Calculations on a free-standing (100) slab of antipolar orthorhombic (Pbca) HfO₂ with 6 cation layers (orientation given for a 10.0 × 5.2 × 5.0 Å bulk cell, excess oxygen bound as peroxide, 2 O per 26 Å² cell on each surface) with r2SCAN on r2SCAN+rVV10 geometries (remark: not checked against measurements; the bare film is only metastable) yield a reaction energy per O added to the bare film as a peroxide from O₂ (negative if favourable) of 0.148 eV.